DFT results

6H-ZnS (space group P63mc), Pd substituting for Zn (site 3 of 3), 1 in 18; GGA-PBEsol (remark: doubtful: the moment doesn't fit the electron count, so bands are partly filled on this k-mesh); net spin moment of the cell 1.75 μB; largest spin moment on one atom 0.666 μB